DFT results

| crystal | space group | system | functional | result |
|---|---|---|---|---|
| orthorhombic Pb2SnS3(100) surface | Immm | film 6.2 angstroms in thickness | DFT (LDA) | work function φ 4.3 eV |
| orthorhombic TiCo2NiSi2(100) surface | Pmn2_1 | film 5.4 angstroms in thickness | DFT-HSE06 | work function φ 4.6 eV |
| trigonal Hf2TaSSe5 | P3m1 | - | r2SCAN+D3(BJ) | density of electronic states g(E) within roughly 0.4 eV on either side of the Fermi level 0.257 states/eV per atom |
| tetragonal Sn2Ge5Si5 | P-4m2 | neutral Ge(Si) (next to 4 Sn), 48-atom cell, μi = μi(pure element) | DFT-r2SCAN | energy of formation -0.1 eV |